Computed values

compound	case	method	remark	result
dehydrated amorphous SiO₂ with 1.4 free OH groups per nm² and strained, exposed Si atoms	reaction O-H* + HfCl4 → O-HfCl3* + HCl at a full inhibitor layer of aniline (bound by aniline → C6H6N* + H*; 1.4 per nm²), 1.45 nm² supercell, gas pressure 10 Pa	transition-state theory on HSE06-D3(BJ)//r2SCAN+rVV10	not checked against measurements; one patch of a glass that a learned potential made; the slab has a lower form; with estimated vibrations	Arrhenius Ea of the reaction from the adsorbed state at 250 °C 0.64 eV; common logarithm of the forward reaction rate coefficient (per second, from the adsorbed state) at 250 °C 6.9; log10 of the rate constant of the reverse reaction in s⁻¹ at 250 °C 8.0; Arrhenius activation energy for product desorption into the gas phase at 250 °C 0.40 eV; common logarithm of k_des in s⁻¹ for the volatile product at 250 °C 11.5; log10 of the reaction probability at 250 °C 0.0
amorphous HfO₂ film surface with an areal OH density of 6.7/nm²	reaction O-H* + Hf(NMe2)4 → O-Hf(NMe2)3* + HNMe2 (Hf(NMe2)4 = tetrakis(dimethylamido)hafnium) at a full inhibitor layer of ethanethiol (bound by EtSH + OH* → C2H5S* + H2O; 3.3 per nm²), 1.19 nm² supercell, gas pressure 10 Pa	transition-state theory on rev-vdW-DF2//r2SCAN+rVV10	not checked against measurements; from a constrained structure, not a true saddle; one patch of a glass that a learned potential made; with estimated vibrations	Arrhenius Ea of the reaction from the adsorbed state at 250 °C 1.10 eV; common logarithm of the forward reaction rate coefficient (per second, from the adsorbed state) at 250 °C 4.9; log10 of the rate constant of the reverse reaction in s⁻¹ at 250 °C 6.3; log10 of the reaction probability at 250 °C -15.2
hydroxylated monoclinic ZrO2(-111), with 4.5 bridging OH per nm²	reaction O-H* + HfI4 → O-HfI3* + HI, 1.33 nm² cell, gas at 10 Pa	transition-state theory on rev-vdW-DF2//r2SCAN+rVV10	this method missed its lab check on sticking probabilities; a lower path may exist; includes a rearrangement of the surface; other bonds change too	Arrhenius Ea of the reaction from the adsorbed state at 250 °C 1.04 eV; common logarithm of the forward reaction rate coefficient (per second, from the adsorbed state) at 250 °C 3.1
bare Cu(111) surface	reaction thiophene → C4H3S* + H* (by C-H scission), 0.88 nm² supercell, gas pressure 10 Pa	transition-state theory on r2SCAN+rVV10	this method missed its lab check on sticking probabilities	Arrhenius Ea of the reaction from the adsorbed state at 250 °C 1.10 eV; log10(A / s⁻¹) for the reaction from the adsorbed state at 250 °C 12.6; common logarithm of the forward reaction rate coefficient (per second, from the adsorbed state) at 250 °C 2.0; log10 of the rate constant of the reverse reaction in s⁻¹ at 250 °C 4.0; log10 of the reaction probability at 250 °C -6.6
bare W(110)	reaction [C4H10O3P]H* + HfCp2Me2 → [C4H10O3P]Hf(C5H5)2Me* + CH4 (HfCp2Me2 = bis(cyclopentadienyl)dimethylhafnium) at a full inhibitor layer of butylphosphonic acid (bound by BuPO3H2 → PC4H10O3* + ½ H2; 5.4 per nm²), 1.48 nm² cell, gas at 10 Pa	transition-state theory on optB88-vdW//r2SCAN+rVV10	not checked against measurements; from a constrained structure, not a true saddle; with estimated vibrations	Arrhenius Ea of the reaction from the adsorbed state at 250 °C 4.81 eV; common logarithm of the forward reaction rate coefficient (per second, from the adsorbed state) at 250 °C -36.3; log10 of the reaction probability at 250 °C -47.7
bare Ru(0001) surface	reaction SiMe3(NEt2) → C7H18NSi* + H* (by C-H scission; SiMe3(NEt2) = (diethylamino)trimethylsilane), 1.01 nm² supercell, gas pressure 10 Pa	transition-state theory on optB88-vdW//r2SCAN+rVV10	r2SCAN+rVV10 missed its lab check on sticking probabilities	Arrhenius Ea of the reaction from the adsorbed state at 250 °C 0.44 eV; common logarithm of the forward reaction rate coefficient (per second, from the adsorbed state) at 250 °C 7.7; log10 of the rate constant of the reverse reaction in s⁻¹ at 250 °C 3.8; log10 of the reaction probability at 250 °C -1.3
bare Mo(110)	reaction Ru(tmm)(CO)3 → C7H5O3Ru* + H* (by C-H scission; Ru(tmm)(CO)3 = tricarbonyl(trimethylenemethane)ruthenium), 1.12 nm² cell, gas at 10 Pa	transition-state theory on optB88-vdW//r2SCAN+rVV10	r2SCAN+rVV10 missed its lab check on sticking probabilities; the adsorbed molecule has a nearly broken bond; with estimated vibrations	Arrhenius Ea of the reaction from the adsorbed state at 250 °C 0.47 eV; common logarithm of the forward reaction rate coefficient (per second, from the adsorbed state) at 250 °C 8.8
amorphous Si₃N₄ with 4.3×10¹⁴ cm⁻² NH₂ and 4.3×10¹⁴ cm⁻² NH	reaction [CHO2]* + Ru(tmm)(CO)3 → [CHO2]Ru(tmm)(CO)2* + CO (Ru(tmm)(CO)3 = tricarbonyl(trimethylenemethane)ruthenium) at a full inhibitor layer of HCOOH (bound by HCOOH + NH2* → CHO2* + NH3; 4.3 per nm²), less one molecule per cell,, 1.16 nm² supercell, gas pressure 10 Pa	transition-state theory on HSE06-D3(BJ)//r2SCAN+rVV10	not checked against measurements; its edge-sharing tetrahedra may be unusually reactive; one patch of a glass that a learned potential made; the slab has a lower form; with estimated vibrations	Arrhenius Ea of the reaction from the adsorbed state at 250 °C 1.66 eV; common logarithm of the forward reaction rate coefficient (per second, from the adsorbed state) at 250 °C -2.6; log10 of the rate constant of the reverse reaction in s⁻¹ at 250 °C 6.9; Arrhenius activation energy for product desorption into the gas phase at 250 °C 0.15 eV; common logarithm of k_des in s⁻¹ for the volatile product at 250 °C 12.8; log10 of the reaction probability at 250 °C -14.8
bare Co(0001)	reaction Ru(tmm)(CO)3 → C7H5O3Ru* + H* (by C-H scission; Ru(tmm)(CO)3 = tricarbonyl(trimethylenemethane)ruthenium) at a full inhibitor layer of aniline (bound by aniline → C6H6N* + ½ H2; 2.0 per nm²), 1.47 nm² cell, gas at 10 Pa	transition-state theory on r2SCAN+rVV10	not checked against measurements; from a constrained structure, not a true saddle; the inhibitors move aside, over an unknown barrier; the top may be a constrained point on the way into the layer; with estimated vibrations	Arrhenius Ea of the reaction from the adsorbed state at 250 °C 0.73 eV; log10(A / s⁻¹) for the reaction from the adsorbed state at 250 °C 12.1; common logarithm of the forward reaction rate coefficient (per second, from the adsorbed state) at 250 °C 5.0; log10 of the rate constant of the reverse reaction in s⁻¹ at 250 °C -7.4; log10 of the reaction probability at 250 °C -7.1
model ruthenium native oxide, disordered RuO₂ on Ru(0001), OH density 3.8 per nm²	reaction O-H* + Ru(tmm)(CO)3 → O-Ru(CO)3(tmm·H)* (Ru(tmm)(CO)3 = tricarbonyl(trimethylenemethane)ruthenium) at a full inhibitor layer of bis(dimethylamino)dimethylsilane (bound by SiMe2(NMe2)2 + H* → SiC4H12N* + C2H7N; 1.9 per nm²), less one molecule per cell,, 1.57 nm² supercell, gas pressure 10 Pa	transition-state theory on r2SCAN+rVV10	not checked against measurements; from a constrained structure, not a true saddle; one patch of a glass that a learned potential made; the true top may be higher; with estimated vibrations	Arrhenius Ea of the reaction from the adsorbed state at 250 °C 0.90 eV; log10(A / s⁻¹) for the reaction from the adsorbed state at 250 °C 12.4; common logarithm of the forward reaction rate coefficient (per second, from the adsorbed state) at 250 °C 3.8; log10 of the forward rate per site in s⁻¹ at 250 °C, ignoring the reverse reaction -1.7
Cu₂O(100) with 5.6 bridging OH/nm² (model of native copper oxide)	reaction O-H* + HfCl4 → O-HfCl3* + HCl at a full inhibitor layer of (dimethylamino)trimethylsilane (bound by SiMe3(NMe2) + H* → SiC3H9* + C2H7N; 2.8 per nm²), less one molecule per cell,, 1.43 nm² supercell, gas pressure 10 Pa	transition-state theory on optB88-vdW//r2SCAN+rVV10	not checked against measurements; with estimated vibrations	Arrhenius Ea of the reaction from the adsorbed state at 250 °C 1.11 eV; common logarithm of the forward reaction rate coefficient (per second, from the adsorbed state) at 250 °C 2.5; log10 of the rate constant of the reverse reaction in s⁻¹ at 250 °C 10.9; log10 of the reaction probability at 250 °C -0.4
amorphous Al₂O₃ film surface with an areal OH density of 7.2/nm²	reaction O-H* + HfCl4 → O-HfCl3* + HCl at a full inhibitor layer of (dimethylamino)trimethylsilane (bound by SiMe3(NMe2) + H* → SiC3H9* + C2H7N; 2.7 per nm²), less one molecule per cell,, 1.11 nm² supercell, gas pressure 10 Pa	transition-state theory on ωB97M-V//r2SCAN+rVV10	not checked against measurements; one patch of a glass that a learned potential made; the slab has a lower form; with estimated vibrations	Arrhenius Ea of the reaction from the adsorbed state at 250 °C 0.91 eV; common logarithm of the forward reaction rate coefficient (per second, from the adsorbed state) at 250 °C 4.3; log10 of the rate constant of the reverse reaction in s⁻¹ at 250 °C 11.0; log10 of the reaction probability at 250 °C 0.0